Simulation summary

gas-phase reaction Hf(CH2SiMe3)Cl3 → HfCl3 + CH2SiMe3
functional: a collision-limit estimate on CCSD(T)//PBE0-D3(BJ)
remark: not checked against measurements
log10(k∞,max/s⁻¹) at 200 °C: -17.4
log10(k∞,max/s⁻¹) at 300 °C: -10.9
log10(k∞,max/s⁻¹) at 400 °C: -6.3

the gas-phase reaction MoCl4(NH2) → MoCl3(NH2) + Cl
functional: a collision-limit estimate on ωB97M(2)//PBE0-D3(BJ)
remark: not checked against measurements
log10(k∞,max/s⁻¹) at 200 °C: -9.6
log10(k∞,max/s⁻¹) at 300 °C: -4.9
log10(k∞,max/s⁻¹) at 400 °C: -1.5

gas-phase reaction SiCl2(OiPr)2 → SiCl2(OiPr) + OiPr
functional: a collision-limit estimate on ωB97M(2)//PBE0-D3(BJ)
remark: not checked against measurements
log10(k∞,max/s⁻¹) at 200 °C: -35.7
log10(k∞,max/s⁻¹) at 300 °C: -25.8
log10(k∞,max/s⁻¹) at 400 °C: -18.8

gas-phase reaction [AlCl2(NH2)]2 → 2 AlCl2(NH2)
functional: a collision-limit estimate on CCSD(T)//PBE0-D3(BJ)
remark: not checked against measurements
log10(k∞,max/s⁻¹) at 200 °C: -10.0
log10(k∞,max/s⁻¹) at 300 °C: -4.6
log10(k∞,max/s⁻¹) at 400 °C: -0.8